formula & symmetry & case & theory & result \\
\hline
BeSrPH & P3m1, #156 & - & DFT (r2SCAN) & volumetric mass density 3.478 g/cm3; average nearest-neighbor distance ⟨dNN⟩ 1.888 Å; cell parameter a 3.900 Å; c lattice constant 4.661 Å; average nearest-neighbor distance at the 3-coordinate Sr site 2.333 Å \\
Ga3CuIn2O6 & C2/m, #12 & biaxially strained by -1.5% in the (001) plane & DFT-PBEsol & average volume per atom 11.8 Å³ per atom \\
ZrHf3C4 & P-6m2, #187 & - & rVV10 & average volume per atom 12.9 Å³ per atom \\
Cs2H2S & I4/mmm, #139 & at the lattice parameters of Rb2H2S & hybrid DFT (HSE06) & calculated minimum direct band gap 3.923 eV \\
CdAsP & C2 & - & DFT-PBEsol & modulus of rigidity (Hill average) 24.11 GPa; Hill-averaged Young's modulus 62.03 GPa; VRH Poisson's ratio 0.287; longitudinal sound velocity vl (polycrystalline) 3.918 km s⁻¹; shear sound speed (polycrystalline) 2.143 km s⁻¹ \\
InAl5P4Bi2 & P3m1, #156 & - & PBEsol+D3(BJ) & D(E) averaged from about 0.4 eV below to about 0.4 eV above EF 0.198 states/eV per atom \\
Ni2AgZn & P4/mmm & - & DFT (LDA) & D(E) averaged from about 0.2 eV below to about 0.2 eV above EF 0.400 states/eV per atom; Fermi velocity averaged over the Fermi surface 5.206 10⁵ m/s \\
Al3RhRu3Mo & Amm2, #38 & - & OFR2 & average volume per atom 13.6 Å³ per atom \\
TaW3C2N2 & P3m1 & - & DFT-PBEsol & lowest zone-centre optic mode frequency (negative when imaginary) 104.3 1/cm; ρph(300 K) in the ab plane 45.73 μΩ-cm; phonon resistivity ρph parallel to c at T = 300 K 55.25 μΩ-cm; EPC constant λ 0.802; mean free path le of conduction electrons at 300 K 3.741 nm \\
HfBa4Ge3O12 & P4/mmm, #123 & - & MACE-MPA-0 (machine-learned potential) & lowest zone-centre optic mode frequency (negative when imaginary) -42.81 1/cm \\
Sc4Al3 & P6/mmm & - & hybrid DFT (HSE06) & D(E) averaged from about 0.2 eV below to about 0.2 eV above EF 0.832 states/eV per atom \\
Zn2Cd3Se2Te3 & R3m, #160 & - & hybrid DFT (HSE06) & calculated energy band gap 1.21 eV \\